Simulation summary

According to r²SCAN, Rh2ZnSe4 (Fd-3m) (absolute temperature 300 K) has a lattice thermal conductivity (k_L) of 14 W/m·K, an isotope-pure lattice thermal conductivity (LTC) of 14 W/m·K, a κ_L at 100 nm grain size of 6.1 W/m·K, a lattice thermal diffusivity of 7.4 mm²/s, a ρc_v of 1.90 MJ/(m³ K) and a heat-capacity-weighted mean anharmonic linewidth relative to frequency (%) of 0.71.